SnZrS₄ (space group P2/m, no. 10) | PBE+D3(BJ) (remark: doubtful) | shear modulus (Hill average): 20.55 GPa | Young's modulus (Hill average): 51.58 GPa | Poisson's ratio (Hill average): 0.255